near-interfacial V_O in an amorphous HfO2/In3GaZn2O8 bilayer, both layers amorphous, 2.8 Å from interface 2 in a-In3GaZn2O8, coordinated by 3 In and 1 Zn, EF at the a-In3GaZn2O8 VBM, chemical potential referenced to O2 molecules by HSE (remark: one site in one model; not checked against measurements) → formation energy (charge +1) 1.80 eV, formation energy (charge 0) 3.91 eV
adsorbed atomic B on Al-terminated Al3Ti(110) by r2SCAN+rVV10//rev-vdW-DF2 (remark: the same calculation in rev-vdW-DF2 missed its lab check; the surface itself rearranges) → formation energy (against BH3(g) and H2(g)) 0.37 eV
Al(dmap) adsorbed on Al/Ni-terminated NiAl(110), dmap: 1-dimethylamino-2-propoxide by optB88-vdW//rev-vdW-DF2 (remark: the same calculation in rev-vdW-DF2 missed its lab check) → formation energy (against Al(s), CH4(g), H2O(g), NH3(g) and H2(g)) 1.70 eV
OOH adsorbed on the Cu(111) surface by optB88-vdW//rev-vdW-DF2 (remark: the same calculation in rev-vdW-DF2 missed its lab check) → formation energy (against H2O(g) and H2(g)) 3.04 eV
Sc(MeCp) adsorbed on Al/Sc-terminated Al3Sc(111) by rev-vdW-DF2 (remark: this method missed its lab check) → formation energy (against Sc(s), CH4(g) and H2(g)) 3.98 eV
CH3N(CH2)NH2 adsorbed on Mo/N-terminated β-Mo2N(001) by rev-vdW-DF2 (remark: this method missed its lab check) → formation energy (against CH4(g), NH3(g) and H2(g)) 1.52 eV
cyclo[CH2CH2CHCHCH] adsorbed on Si-terminated NiSi2(111) by r2SCAN+rVV10//rev-vdW-DF2 (remark: the same calculation in rev-vdW-DF2 missed its lab check) → formation energy (against CH4(g) and H2(g)) 4.60 eV
CH3CC on Si/Ti-terminated Ti5Si3(0001) by r2SCAN+rVV10//rev-vdW-DF2 (remark: the same calculation in rev-vdW-DF2 missed its lab check; run without spin, with rev-vdW-DF2's change with spin added; the program warned about an electronic state) → formation energy (against CH4(g) and H2(g)) 1.65 eV